DFT (r2SCAN) gives La<sub>2</sub>NiZnGe<sub>4</sub> (Amm2) a nearest-neighbour Ni–Ge distance of 2.38 Å, a nearest-neighbour Zn–Ge distance of 2.42 Å, a nearest-neighbour La–Ge distance of 3.22 Å and a nearest-neighbour La–Zn distance of 3.28 Å.
r2SCAN+U predicts that RbTiP<sub>2</sub>O<sub>7</sub> (P2<sub>1</sub>/c) has a nearest-neighbour P–O distance of 1.51 Å, a nearest-neighbour Ti–O distance of 1.96 Å and a nearest-neighbour Rb–O distance of 2.88 Å.
DFT (r2SCAN) gives KCrO<sub>3</sub>F (potassium fluorotrioxochromate(VI)) (P1) a nearest-neighbour Cr–O distance of 1.60 Å, a nearest-neighbour Cr–F distance of 1.77 Å, a nearest-neighbour K–F distance of 2.75 Å and a nearest-neighbour K–O distance of 2.77 Å.
DFT (r2SCAN) gives Na2YPuO6 (R3) a nearest-neighbour Pu–O distance of 2.00 Å, a nearest-neighbour Y–O distance of 2.23 Å and a nearest-neighbour Na–O distance of 2.34 Å.